## A15 Mo₃Al in Pm3̄n, cubic
MN12-SX results
density of states within about 0.2 eV of the Fermi level: 0.361 states/eV per atom

## orthorhombic Sc₂Ni₃ in Cmce, orthorhombic
DFT (r2SCAN) results
density of states within about 0.2 eV of the Fermi level: 0.677 states/eV per atom
shear modulus (Hill average): 36.02 GPa
Young's modulus (Hill average): 98.89 GPa
Poisson's ratio (Hill average): 0.373
longitudinal speed of sound in a polycrystal: 5.478 km/s
transverse speed of sound in a polycrystal: 2.468 km/s

## Y4SnTe4 in C2/m, +0.75% biaxial strain in the (100) plane
DFT (PBEsol) results
density of states within about 0.2 eV of the Fermi level: 0.160 states/eV per atom
energy relative to the unstrained cell: 0.645 meV/atom
mean in-plane stress, positive in tension: 0.518 GPa

## La2NiCuGe2 in P-6m2, -1% biaxial strain in the (0001) plane
DFT (r2SCAN) results
density of states within about 0.2 eV of the Fermi level: 0.478 states/eV per atom

## tetragonal LaAg₂Ga₂ in I4/mmm, tetragonal
PBEsol+U+SOC results
density of states within about 0.2 eV of the Fermi level: 0.558 states/eV per atom

## orthorhombic Ti₂Pt₃ in Cmcm, orthorhombic, with the lattice vectors of Ti₂Ni₃
vdW-DF results
density of states within about 0.2 eV of the Fermi level: 0.726 states/eV per atom

## cubic Cu₇Cd in Fm3̄m, cubic, with the lattice vectors of Cu₇In
DFT (PBEsol) results
density of states within about 0.2 eV of the Fermi level: 0.314 states/eV per atom

## tetragonal HfNi₂Zn in P4/mmm, tetragonal
DFT (PBEsol) results
density of states within about 0.2 eV of the Fermi level: 0.637 states/eV per atom
mean Fermi velocity: 4.055 10⁵ m/s
shear modulus (Hill average): 53.62 GPa
Young's modulus (Hill average): 144.8 GPa
elastic constant C11: 196.9 GPa
elastic constant C12: 139.0 GPa

## cubic ScPtCuAl in F4̄3m, cubic
rVV10 results
density of states within about 0.2 eV of the Fermi level: 0.488 states/eV per atom
mean Fermi velocity: 5.466 10⁵ m/s

## trigonal AgSnSb in P3m1, trigonal, biaxially strained by +1% in the (0001) plane
WC results
density of states within about 0.2 eV of the Fermi level: 0.482 states/eV per atom
mean Fermi velocity: 8.408 10⁵ m/s

## orthorhombic LaPdSi₂ in Cmcm, orthorhombic
HISS+SOC results
remark: doubtful: the k-mesh, or the interpolation on it, may be too coarse
density of states within about 0.2 eV of the Fermi level: 0.320 states/eV per atom

## TiRh3 in P63/mmc
DFT (PBEsol) results
density of states within about 0.2 eV of the Fermi level: 0.855 states/eV per atom

## rammelsbergite (NiAs2) in Pnnm, +0.75% biaxial strain in the (001) plane
DFT (r2SCAN) results
density of states within about 0.2 eV of the Fermi level: 0.381 states/eV per atom
energy relative to the unstrained cell: 1.017 meV/atom
mean in-plane stress, positive in tension: 1.400 GPa

## cubic Ta₆GeSb in Pm3̄, cubic
DFT (LDA) results
density of states within about 0.2 eV of the Fermi level: 0.906 states/eV per atom

## orthorhombic ordered Sn₀.₅Si₂.₅C in Pmm2, orthorhombic, applied [010]–[100] shear of +3.6%
DFT (LDA) results
density of states within about 0.2 eV of the Fermi level: 0.294 states/eV per atom

## ScNi2 in Fd-3m, +1% uniaxial strain along [001]
hybrid DFT (HSE06) results
density of states within about 0.2 eV of the Fermi level: 0.453 states/eV per atom

## hexagonal CaPt₃Si₂ in P6/mmm, hexagonal
hybrid DFT (HSE06) results
density of states within about 0.2 eV of the Fermi level: 0.355 states/eV per atom

## tetragonal Ti₅Te₄ in I4/m, tetragonal, 0.5 GPa
DFT (r2SCAN) results
remark: doubtful: the average over energy may be far from the value at the Fermi level itself, and can even change the other way
density of states within about 0.2 eV of the Fermi level: 0.717 states/eV per atom

## tetragonal FeSn₄ in P4/mcc, tetragonal
DFT (r2SCAN) results
remark: doubtful
density of states within about 0.2 eV of the Fermi level: 0.422 states/eV per atom

## tetragonal TaV₅Rh₂ in P4̄m2, tetragonal, biaxially strained by +2% in the (001) plane
hybrid DFT (HSE06) results
remark: doubtful: the average over energy may be far from the value at the Fermi level itself, and can even change the other way
density of states within about 0.2 eV of the Fermi level: 0.310 states/eV per atom

## orthorhombic Au₂Cu₃NiSn₂ in Amm2, orthorhombic
r²SCAN+rVV10 results
density of states within about 0.2 eV of the Fermi level: 0.386 states/eV per atom

## cubic TiCoPtAl in F4̄3m, cubic, uniaxially strained by -1.2% along [001]
r²SCAN+rVV10 results
density of states within about 0.2 eV of the Fermi level: 0.200 states/eV per atom
mean Fermi velocity: 2.894 10⁵ m/s
spin polarisation near the Fermi level: 83.60 %
largest spin moment on one atom: 1.680 μB
energy relative to the unstrained cell: 0.996 meV/atom
uniaxial stress, positive in tension: -1.868 GPa

## orthorhombic Hf₄CN in Cmmm, orthorhombic
optB88-vdW results
density of states within about 0.2 eV of the Fermi level: 0.510 states/eV per atom

## Cu3Ag3Sn2Sb2 in Pm
optB88-vdW results
remark: doubtful
density of states within about 0.2 eV of the Fermi level: 0.411 states/eV per atom

## Hf2CoCu3Al2 in P3m1, +0.8% uniaxial strain along [11-20]
DFT (PBEsol) results
density of states within about 0.2 eV of the Fermi level: 0.532 states/eV per atom
energy relative to the unstrained cell: 0.601 meV/atom
uniaxial stress, positive in tension: 1.638 GPa

## Ti2Pd3 in Cmcm
hybrid DFT (HSE06) results
density of states within about 0.2 eV of the Fermi level: 0.481 states/eV per atom

## orthorhombic Lu₄CS₃ in Cmmm, orthorhombic
BLYP results
density of states within about 0.2 eV of the Fermi level: 0.262 states/eV per atom

## IrNiCu3Al5 in Cm, +1.5% shear strain between [100] and [010]
DFT (r2SCAN) results
density of states within about 0.2 eV of the Fermi level: 0.298 states/eV per atom
energy relative to the unstrained cell: 0.795 meV/atom
shear stress: 1.245 GPa

## tetragonal VCu₆In in P4/mmm, tetragonal, with the lattice vectors of VPd₆In
optB88-vdW results
density of states within about 0.2 eV of the Fermi level: 0.596 states/eV per atom
spin polarisation near the Fermi level: 13.11 %
largest spin moment on one atom: 2.043 μB

## hexagonal AlB₂ (aluminum diboride) in P6/mmm, hexagonal
DFT (LDA) results
density of states within about 0.2 eV of the Fermi level: 0.125 states/eV per atom

## Mg3La4Ge in P4/mmm, +0.5% biaxial strain in the (110) plane
DFT (r2SCAN) results
density of states within about 0.2 eV of the Fermi level: 0.943 states/eV per atom
energy relative to the unstrained cell: 0.359 meV/atom
mean in-plane stress, positive in tension: 0.415 GPa

## orthorhombic Rb₂PdPtO₄ in Amm2, orthorhombic, biaxially strained by -1.2% in the (100) plane
DFT (r2SCAN) results
density of states within about 0.2 eV of the Fermi level: 0.713 states/eV per atom
energy relative to the unstrained cell: 1.612 meV/atom
mean in-plane stress, positive in tension: -0.779 GPa